| formula | system | functional | remark | IAO-derived net atomic charge q(Zn) in the ground state [e] |
|---|---|---|---|---|
| all-amorphous SiO2-on-InGaZnO4 stack | Zn atom (bonded to 5 O at 1.96 to 2.28 Å; 0.3 Å into the amorphous InGaZnO4 from the interface) in a stack | HSE06 | one small model of the interface | 1.55 |
| all-amorphous Al2O3-on-InGaZn4O7 stack | Zn atom (bonded to 3 O at 1.93 to 2.00 Å; 0.2 Å into the amorphous InGaZn4O7 from the interface) in a stack | HSE06 | one small model of the interface | 1.52 |